{"formula": "VSiGe", "sg": "P3212, no. 153", "xc": "r²SCAN-L", "formation enthalpy [eV/atom]": -0.2}
{"formula": "Ga6P2As3Sb", "sg": "P-4m2", "xc": "HSE", "formation enthalpy [eV/atom]": -0.4}
{"formula": "Mg2AuN", "sg": "R-3m, no. 166", "xc": "PET-OMat-S (machine-learned potential)", "formation enthalpy [eV/atom]": -0.6}
{"formula": "CaYZn4", "sg": "Immm", "xc": "LDA", "remark": "doubtful: it includes the strain energy of another functional's geometry", "formation enthalpy [eV/atom]": -0.3}
{"formula": "WV3N4", "sg": "Pmm2, no. 25", "xc": "optB88-vdW", "remark": "doubtful: it includes the strain energy of another functional's geometry", "formation enthalpy [eV/atom]": -1.2}
{"formula": "Ru3TiAl2", "sg": "P-3m1, no. 164", "xc": "BEEF-vdW", "formation enthalpy [eV/atom]": -0.7}
{"formula": "Zr3Sc3Ru2Pd4", "sg": "I4/mmm", "xc": "HSE", "formation enthalpy [eV/atom]": -0.9}
{"formula": "ZrPt2Se4Te2", "sg": "P3m1", "xc": "rVV10", "formation enthalpy [eV/atom]": -0.6}
{"formula": "AgGa2BiSe2", "sg": "I-4m2, no. 119", "xc": "LDA", "remark": "doubtful: it includes the strain energy of another functional's geometry", "formation enthalpy [eV/atom]": -0.1}
{"formula": "ZnPI", "sg": "Cmcm, no. 63", "xc": "r²SCAN+D3(BJ)", "formation enthalpy [eV/atom]": -0.5}
{"formula": "MgCdZn2Te4", "sg": "R3m, no. 160", "xc": "MACE-MPA-0 (machine-learned potential)", "formation enthalpy [eV/atom]": -0.6}
{"formula": "Au2CdGeSeSTe2", "sg": "Cm, no. 8", "xc": "GGA-PBEsol", "formation enthalpy [eV/atom]": -0.1}
{"formula": "NaMnSb", "sg": "P4/nmm, no. 129", "xc": "GGA-PBEsol", "remark": "not the ground state", "formation enthalpy [eV/atom]": 0.1}
{"formula": "Zr2Fe", "sg": "Cmcm, no. 63", "xc": "MACE-MPA-0 (machine-learned potential)", "formation enthalpy [eV/atom]": -0.1}
{"formula": "Ta3AsP2", "sg": "P-6m2, no. 187", "xc": "r²SCAN+SOC", "formation enthalpy [eV/atom]": -0.9}
{"formula": "TiReSn2S8", "sg": "C2/m, no. 12", "xc": "r²SCAN", "formation enthalpy [eV/atom]": -0.7}